First-principles data

| Compound | Space group | System | Theory | Remark | Result |
|---|---|---|---|---|---|
| C at the Σ11 STGB (boundary plane (113), tilt axis [1-10]) in fcc Rh | - | interstitial solute, 8.35×10¹⁴ atoms/cm² | LAK + Landauer transport | the same calculation in r2SCAN missed its lab check on pure metals' clean boundaries | specific resistance added to the clean boundary's 0.241 fΩ m²; specific resistance 0.427 fΩ m²; mean electron reflection probability 50.4 %; Landauer conductance per area 1.182 ×10¹⁵ S/m² |
| pristine (001) facet of C54-type TiSi2 | - | surface Ti atom (bonded to 8 Si, and to Co of the adsorbate; level with the adsorbate-free surface's top heavy atom) beside reacted CoCp(CO)2 (split into C5H5Co (on Si and Ti), CO (on Ti) and CO (on Si and Ti)), at a coverage of 0.64/nm² | r²SCAN ΔSCF on r²SCAN+rVV10 geometries | its lab check passed, but had no case like this; the thin slab distorts; the surface is metastable, as it has a lower form; other products may be lower | core-level Ti 2p3/2 binding-energy shift (relative to the substrate's own line) 0.64 eV; initial-state part of the Ti 2p3/2 shift (relative to the substrate's own line) 0.96 eV; final-state (screening) part of the Ti 2p3/2 shift (relative to the substrate's own line) -0.32 eV |
| amorphous HfF4 model | - | reaction HfH* + 3 F* → Hf vacancy + HfHF3(g) at a top Hf atom (originally bonded to 6 F), periodic surface cell, 1.39 nm² in area | rev-vdW-DF2//r²SCAN+rVV10 | not checked against measurements; one site of one small amorphous model | desorption energy of the etch product 2.04 eV |
| ScRu6P4 | P-6m2 | relaxed using the r2SCAN functional | HSE06 + Boltzmann transport with a constant mean free path | not checked against measurements | transverse orbital magnetoresistance Δρ/ρ (averaged over three axes, with field times mean free path at 100 T nm) 1.6 %; transverse orbital magnetoresistance Δρ/ρ (averaged over three axes, with field times mean free path at 1000 T nm) 45 %; longitudinal orbital magnetoresistance Δρ/ρ (averaged over three axes, with field times mean free path at 100 T nm) 0.88 %; longitudinal orbital magnetoresistance Δρ/ρ (averaged over three axes, with field times mean free path at 1000 T nm) 24 % |
| Ta on W's site in free-standing monolayer 2H-WSe2 | - | - | dielectric-dependent range-separated hybrid r²SCAN | a charge is only barely stable | most stable charge with Fermi level in mid gap -1 e; highest stable charge 1 e; lowest stable charge -1 e |
| SnO2 (P42/mnm) with a substitutional silicon concentration of 1.1×10²¹ cm⁻³ (4.17% of the tin positions) | - | regularly spaced neutral dopants, constrained to the pristine r2SCAN cell, no SO coupling | HSE06 on r²SCAN geometries | not checked against measurements | shift on doping of the lowest level into which the valence band edge splits -0.284 eV; spectral weight of the lowest level into which the valence band edge splits 12 %; shift on doping of the second-lowest level into which the valence band edge splits 0.159 eV; spectral weight of the second-lowest level into which the valence band edge splits 84 % |
| P21/c HfO2 with 12.5% of the cations replaced by Pr, charge-balanced by O vacancies at 3.12% site concentration | - | zero pressure, one Hf28Pr4O62 SQS | r²SCAN+rVV10 | - | mean static permittivity (at fixed strain) 17.9; lowest principal static permittivity (at fixed strain) 15.4; middle principal static permittivity (at fixed strain) 18.5; highest principal static permittivity (at fixed strain) 19.9 |
| Mo(110) with adsorbed MoO2Cl2 and no other surface species or termination layer | - | not dissociated, surface concentration 0.89E14 cm-2 | r²SCAN+rVV10 | partly dissociated, with a bond stretched by over 18%; at best metastable, as a reacted form is lower in r2SCAN+rVV10 | shortest bond from adsorbate Cl to surface Mo 2.52 Å; shortest bond from adsorbate Mo to surface Mo 2.39 Å; shortest bond from adsorbate O to surface Mo 1.91 Å; largest change in Mo-Cl bond length on adsorption 0.599 Å; largest change in Mo-O bond length on adsorption 0.393 Å |
| SiH4 on amorphous Si3N4 (4.3 NH2 and 4.3 NH per nm²) | - | not dissociated, surface concentration 0.86E14 cm-2 | HSE06-D3//r²SCAN+rVV10 | not checked against measurements; one small patch, and a learned potential made the glass; the surface is metastable, as it has a lower form | adsorption energy (negative if bound) -0.48 eV |
| thermal ALD of IrSi on Si-terminated IrSi(011) (axes b < a < c) from IrH(PF3)4, then SiH4 | - | doses: 10 Pa for 2 s then 100 Pa for 10 s, with 5 s purges | a mean-field microkinetic model on RPBE//rev-vdW-DF2 (worse than guessing on published processes) | this model missed its lab check; growth from the precursor alone may be false; saturation is unsure, as dense layers rebuild the surface; no growth of IrSi; that may be false, as this functional puts deposition too far uphill | net Ir growth per cycle (200 °C) 0.00 atoms/nm²; net Si growth per cycle (200 °C) 0.00 atoms/nm²; net Ir growth per cycle (300 °C) 0.00 atoms/nm²; net Si growth per cycle (300 °C) 0.00 atoms/nm²; net Ir growth per cycle (400 °C) 0.00 atoms/nm²; net Si growth per cycle (400 °C) 0.00 atoms/nm² |
| hydroxylated α-Al2O3(0001), with 15.3 bridging OH per nm² | - | band of the bend of CH bonded to two C (mixed with the C-C stretch of CH bonded to two C; bend of OH bonded to two Al and Hf; the 2nd highest in wavenumber of 7 such; one mode per cell) at the reacting site after the step O-H* + Hf(MeCp)2Me(OMe) → O-Hf(MeCp)2(OMe)* + CH4, 1.4 nm² cell | DFT (PBEsol) | not checked against measurements; the product may have lower forms | infrared intensity (per cell, field normal to the surface) 18 km/mol |
| HfO2 | Pca21 | H migration by the interstitial mechanism, path: the lowest for long-range travel along one line, charge +1 | HSE06 hybrid DFT | not checked against measurements | migration barrier 0.83 eV |